Calculated properties

ZrNb$_{2}$AlC$_{2}$ (P6$_{3}$/mmc, no. 194); DFT (r2SCAN); ρ: 6.43 g/cc; formation energy with respect to competing phases: 2 meV/atom; cohesive energy: 6.97 eV atom⁻¹; N(E$_{F}$): 0.25 per eV per atom
NaCuS (P6$_{3}$/mmc, no. 194); hybrid DFT (HSE06); calculated energy band gap: 1.5 eV
molybdenum (110)–calcium tungstate (112) (scheelite type) interface; r²SCAN+rVV10; interface spacing: 1.28 angstrom
rhombohedral boron (01-12)/hexagonal zinc oxide (10-10); r²SCAN+rVV10; work of separation: 2.91 J m⁻²; minimum atom–atom distance between film and substrate: 1.43 angstrom; interface dipole Δ: 0.786 eV
trigonal CaO$_{2}$H$_{2}$ (0001)/cubic rubidium hexachlorotellurate (111); r²SCAN+rVV10; work of separation: 0.321 J m⁻²; minimum atom–atom distance between film and substrate: 2.63 angstrom; interface dipole Δ: -0.897 eV
Mg$_{2}$Ir$_{2}$B (Immm, no. 71); DFT-PBEsol; volume: 14 Å^3/atom
P6222 NbSi2(0001) on Pnma Co2Si(101); r²SCAN+rVV10; work of separation: 4.71 J m⁻²; minimum atom–atom distance between film and substrate: 2.17 angstrom; ΔΦ (NbSi$_{2}$ relative to Co$_{2}$Si): -0.724 eV
η-Hf$_{3}$N$_{2}$ (R-3m, no. 166), partner: GaN(10-10); r²SCAN+rVV10; W$_{adh}$ with GaN(10−10) (DFT, r²SCAN+rVV10): 2.52 J m⁻²; ratio of work of adhesion to work of cohesion for the interface with GaN(10−10) (DFT, r2SCAN+rVV10): 0.50; excess energy per unit area of the interface with GaN(10−10) (r²SCAN with rVV10 nonlocal correlation): 2.06 J m⁻²